Calculated properties

Calculations on SiF4* → SiF3* + F* on the Si-terminated Mo3Si(110) surface with optB88-vdW//rev-vdW-DF2 (remark: not checked against measurements) yield an energy of reaction with all species adsorbed separately of -0.44 eV.
With r2SCAN on r2SCAN+rVV10 geometries, we obtain for a surface N atom (bonded to H and Si, and to Hf of the adsorbate; 0.8 Å below the adsorbate-free surface's top heavy atom) beside the adsorbed product of the step N-H* + Hf(NMe2)4 → N-Hf(NMe2)3* + HNMe2 on NH2/NH-terminated a-Si3N4 (4.3 NH2 nm⁻², 4.3 NH nm⁻²) (surface concentration Γ = 0.86 nm⁻²) (remark: one small patch, and a learned potential made the glass; the surface is metastable, as it has a lower form; the product may have lower forms) a ground-state partial charge on N from Bader analysis of -1.77 e and a Bader charge on core-ionised N, counting the hole's positive charge of -1.47 e.
With transition-state theory on optB88-vdW//r2SCAN+rVV10, we obtain for MoCl5 adsorbed on a full inhibitor layer of aniline (bound by aniline → C6H6N* + H*; 4.5 per nm²), less one molecule per cell, on bare C54 TiSi2(001) surface (supercell area 1.57 nm², p_gas = 10 Pa) (remark: not checked against measurements; the slab has a lower form; with estimated vibrations) a log10 θ_mol,eq (fractional, non-reactive) at 400 °C of -0.1.
Calculations on ring-C6 adsorbed on Mo(110) (ring-C6: a ring of bare carbon atoms) with rev-vdW-DF2 yield a net QTAIM charge on the adsorbate of -2.86 e, a work function change upon adsorption at one adsorbate per 1.12 nm² of 0.02 eV and a highest harmonic vibrational frequency of the adsorbate of 1103 1/cm.
Calculations on ideal flat IrAl(110) surface in the CsCl-type phase, free of adsorbates (slab supercell with a 101 Å² surface area per side) with r2SCAN meta-GGA (remark: not checked against measurements) yield a fraction of reflected electrons with conserved in-plane wavevector of 1 and a R_inter (fraction of electrons reflected into another band) of 0.01.
With transition-state theory on PBEsol with r2SCAN+rVV10's prefactor, we obtain for a single adatom of Rh at a step of type A (square microfacet) on Ir(111) (remark: the same calculation in r2SCAN+rVV10 missed its lab check on barriers) a step-edge diffusion hop rate per path along the lower side of the step at 25 °C of 3.4e-05 s⁻¹, a step-edge diffusion hop rate per path along the lower side of the step at 100 °C of 0.098 s⁻¹, a step-edge diffusion hop rate per path along the lower side of the step at 250 °C of 880 s⁻¹ and a step-edge diffusion hop rate per path along the lower side of the step at 400 °C of 140000 s⁻¹.
Calculations on the reaction H2O(g) → OH* + H* (dissociative adsorption) at the two atoms of one dimer (bare Si and bare Si) on otherwise Cl-terminated Si(001)-(2×1) (cell area 2.36 nm²) with transition-state theory on rev-vdW-DF2//r2SCAN+rVV10 (remark: r2SCAN+rVV10 missed its lab check on barriers) yield a common logarithm of the rate coefficient in s⁻¹ for reaction from the adsorbed state at T = 400 °C of 10.4, a common logarithm of the rate coefficient in s⁻¹ for reaction from the adsorbed state at T = 600 °C of 11.0, a common logarithm of the rate coefficient in s⁻¹ for reaction from the adsorbed state at T = 800 °C of 11.4 and a common logarithm of the rate coefficient in s⁻¹ for reaction from the adsorbed state at T = 1000 °C of 11.6.
With HSE06 on r2SCAN geometries, we obtain for an O atom (neighbours Ga at 1.84 Å (which has 4 O), Ga at 1.87 Å (5 O), Ga at 1.94 Å (3 O); 2.93 Å from the defect) at an O vacancy (charge +1; the missing O was bonded to 3 Ga; nearest metals Ga at 1.6 Å, Ga at 2.0 Å, Ga at 2.1 Å, Zn at 3.1 Å and Ga at 3.1 Å) in amorphous Ga-Zn-O with Ga:Zn = 5:1 (remark: not checked against measurements; a learned potential made the glass; this form is never the stable one in HSE06) an A_iso(¹⁷O) of -83.0 MHz, a principal ¹⁷O HFCC (smallest in magnitude) of -74.0 MHz, an intermediate-magnitude principal value of the ¹⁷O hyperfine tensor of -75.0 MHz and a largest-magnitude principal component of the oxygen-17 hyperfine interaction of -100 MHz.
With r2SCAN+rVV10, we obtain for an adsorbed Ag monomer on TiN(111) precovered with one monolayer of O in the positions of the next N atoms (remark: this method missed its lab check on metal adatoms; an idealized termination) an adatom adsorption energy E_ads (gas-phase atom as zero, negative if bound) of -1.287 eV.
With r2SCAN meta-GGA, we obtain for polar orthorhombic (Pca21) HfO2 ((011) film at -2% biaxial strain) (remark: not checked against measurements) a unit-cell edge length a of 5.142 Å, a unit-cell dimension along the b axis of 5.034 Å and a unit-cell dimension along the c axis of 5.047 Å.
Calculations on Ru adatom on free-standing graphene with a hexavacancy (one six-membered ring missing) whose 6 rim atoms are replaced by O (as-landed position, N_sheet = 66 with PBC) with r2SCAN+rVV10 yield an E_vac − EF on the atom's side of 4.09 eV.
With r2SCAN meta-GGA, we obtain for trigonal SiO2 [P3121] (alpha-quartz form, pure shear stress on (01-11) along [-12-1-3], cell otherwise relaxed) (remark: the indices depend on the axes' setting, which may be turned 180° about c from the usual one) a strain energy at 42% shear strain of 263.4 meV/atom, a strain energy at 43% shear strain of 277.6 meV/atom, a strain energy at 43.8% shear strain of 289.8 meV/atom, a strain energy at 44.6% shear strain of 304.1 meV/atom and a strain energy at 45.5% shear strain of 312.8 meV/atom.
Calculations on the gas-phase oxidative addition of CH3OH to RhCl(CO) to form RhH(CH3O)Cl(CO) with CCSD(T)//ωB97X-D3(BJ) (remark: the same calculation in ωB97M-V missed its lab check on transition metals' reaction enthalpies) yield a molar reaction enthalpy ΔrH at T = 298 K of -36.9 kJ mol⁻¹.
With r2SCAN with semicore states, we obtain for a Ga atom (bonded to 4 O at 1.81 to 1.91 Å) (the higher in coupling of 2 such) in amorphous InGaZnO4 of low density (4.75 g/cm³) (defect-free, quenched sample 1) (remark: such values missed their lab check; a learned potential made the glass) a ⁷¹Ga quadrupole coupling C_Q (eQV_zz/h) of -19.1 MHz.
With HSE06 + one-dimensional multiphonon theory, we obtain for a Mo-for-Zr substitution in monoclinic ZrO2 (spin magnetic moments of 1 and 2 μB in charge states +1 and 0, respectively) (remark: the host also self-traps holes; from an extrapolated curve; such values missed their lab check badly, and real capture can be far faster) a σp(T = 300 K) for direct multiphonon capture of a hole at a defect of charge 0 of 7.5e-22 cm², a σp(T = 150 K) for direct multiphonon capture of a hole at a defect of charge 0 of 2.1e-22 cm², a σp(T = 450 K) for direct multiphonon capture of a hole at a defect of charge 0 of 4.7e-21 cm², a hole capture coefficient Cp at room temperature by direct multiphonon capture, initial charge state 0 of 4.8e-15 cm³/s and an activation energy of the hole capture cross section near 300 K for charge state 0 of 0.09 eV.
Calculations on a free-standing (110) film of 5 cation layers cut from zinc blende (F-43m) GaN (indices in the a, b, c = 4.5, 4.5, 4.5 Å setting, adsorbate-free) with r2SCAN+rVV10 (remark: the same calculation in HSE06 missed its lab check; the k-mesh can miss a band edge) yield an E_vac − E_VBM(bulk) averaged over both surfaces of 6.25 eV.
With RPBE//rev-vdW-DF2, we obtain for adsorbed CH3CCC(CH3)O on Al/Ni-terminated NiAl(110) (remark: the same calculation in rev-vdW-DF2 missed its lab check) an adsorption energy ΔE_ads (exothermic negative) of -1.26 eV and a formation energy taking CH4(g), H2O(g) and H2(g) as reference states of 6.63 eV.
With r2SCAN with spin–orbit coupling + Boltzmann transport with a constant mean free path, we obtain for In [I4/mmm] (r2SCAN structure) (remark: the same calculation in r2SCAN missed its lab check; the mean Hall coefficient's sign depends on the scattering that is assumed) an ordinary RH at 295 K (H ∥ a, low-field limit, negative if electron-like) of -0.273 ×10⁻¹⁰ m³/C, a low-field ordinary Hall coeff. (295 K, B ∥ c, n-type negative) of 0.973 ×10⁻¹⁰ m³/C and an ordinary ⟨RH⟩ (295 K, B → 0, orientation average) of 0.142 ×10⁻¹⁰ m³/C.
Calculations on Al(N(CH3)2)2(Me-amd)* → Al(N(CH3)2)(Me-amd)* + N(CH3)2* on the Al/Sc-terminated Al3Sc(111) surface (Me-amd: N,N'-dimethylacetamidinate) with r2SCAN+rVV10//rev-vdW-DF2 (remark: the same calculation in rev-vdW-DF2 missed its lab check; the barrier may be too low, as DFT didn't follow the whole path) yield an ETS − EIS, with the adsorbed reactant as initial state of 0.41 eV and a transition-state level on the energy profile, with the gas-phase reactant as zero of -1.51 eV.
With rev-vdW-DF2, we obtain for Ru substituting for one Cu atom at a depth of 4.1 Å in Cu(111) (remark: this method missed its lab check on pure metals) a substitutional formation energy E_form (Ru supplied by solid ruthenium, Cu removed to solid copper) of 0.98 eV.
Calculations on an isolated neutral C–Hf atom pair (most stable electronic state found, plus sign indicates excess positive charge on the Hf side) with scalar-relativistic r2SCAN yield a dipole moment at a separation of 1.1 Å of 0.11 D, a dipole moment at a separation of 1.2 Å of 2.82 D, a dipole moment at a separation of 1.3 Å of 1.70 D, a dipole moment at a separation of 1.4 Å of 2.43 D, a dipole moment at a separation of 1.5 Å of 3.14 D and a dipole moment at a separation of 1.6 Å of 3.79 D.
With HSE06 hybrid DFT, we obtain for fluorine incorporated in place of oxygen in an amorphous oxide of In, Ga and Zn in the atomic ratio 4:1:1 (in place of an O atom that had three In neighbors at 2.07, 2.10 and 2.23 Å, Fermi level at the bottom of the conduction band, with 1/2 F2 and 1/2 O2 as references) (remark: a learned potential made the glass; not checked against measurements; one site in one model) a defect formation energy, q = +1 of -1.75 eV.
With RPBE, we obtain for a Zr-for-Ru substitution in CsCl-type AlRu (remark: not checked against measurements) a diagonal component of the isotropic elastic dipole tensor, P11 = P22 = P33 (positive for lattice expansion) of 13.1 eV.
Calculations on an In atom (bonded to 5 O at 2.09 to 2.18 Å) in amorphous InGaZnO_x (In/Ga/Zn molar ratio 5/1/3) (sample 3, generated by quenching, no defect introduced) with LAK on r2SCAN geometries (remark: such values missed their lab check, which had only other elements; a learned potential made the glass) yield a ¹¹⁵In NQCC (C_Q) of 251 MHz.
With RPBE ΔSCF on r2SCAN+rVV10 geometries, we obtain for a Cl atom (bonded to Mo; one of 2 alike) of intact adsorbed MoOCl4 on Ru(0001), with a quarter layer of O in hcp hollows (2×2) (coverage 0.99 per nm²) (remark: its lab check passed, but had no case like this; at best metastable, as a reacted form is lower) a Cl 2p3/2 core-level binding energy relative to EF (calibrated against one experimental peak) of 197.61 eV.
With scalar-relativistic Hartree-Fock, we obtain for an isolated pair of neutral Li and Cr atoms (lowest electronic state found, spin-unrestricted) (remark: unlike r2SCAN's) a net number of unpaired spins at a separation of 0.2 Å of 1, a net number of unpaired spins at a separation of 0.25 Å of 1, a net number of unpaired spins at a separation of 1 Å of 5 and a net number of unpaired spins at a separation of 1.1 Å of 5.
Calculations on Br atom loss from gaseous IrCl2Br2 to form IrCl2Br with PBE0-D3(BJ)//ωB97X-D3(BJ) (remark: not checked against measurements; a ground state's spin is unsure) yield a bond dissociation energy D_0 of 1.81 eV.
Calculations on an interstitial Ag atom in 4H-SiC (spin magnetic moments of 0 and 1 μB in charge states +1 and 0, respectively) with DD-r2SCAN (remark: one charge is never the lowest (negative U); one vibration describes it poorly; from an extrapolated curve; such values missed their lab check) yield a dimensionless Huang–Rhys coupling constant S for the defect relaxing in charge state 0 from its charge +1 geometry of 67.
Calculations on CCN* → C2* + N* on the Al-terminated Al3Ti(110) surface with r2SCAN+rVV10//rev-vdW-DF2 (remark: the same calculation in rev-vdW-DF2 missed its lab check) yield an ETS − EIS, with the adsorbed reactant as initial state of 1.76 eV.
With r2SCAN+rVV10, we obtain for a (0001)-cut slab of B4 (wurtzite, P63mc) AlN with 10 cationic layers and vacuum on both sides (2×2 cell, with 1 × (N³⁻ added on the positive face and N³⁻ taken off on the negative face) per 33 Å² cell) (remark: not checked against measurements) a mean bond distance from N to its 3 nearest-neighbor cations at the surface the polarization points away from of 1.79 Å and a mean Bader charge qB of nitrogen with 3 cation neighbours at the negatively polarised face of -2.31 e.
With B2GP-PLYP-D3(BJ)//ωB97X-D3(BJ), we obtain for the gas-phase dissociative electron attachment e⁻ + MoOCl(NMe2) → MoO(NMe2)⁻ + Cl (remark: not checked against measurements; a ground state's spin is unsure; spin-contaminated) a reaction threshold energy from thermochemistry at 0 K of 3.77 eV.
With ωB97M-V/SMD//B3LYP-D4 with 12 explicit outer waters, we obtain for aqueous [Ru(OH)3(H2O)3] (octahedral, doublet) a ⟨Σq_IAO⟩ of the outer waters of -0.06 e.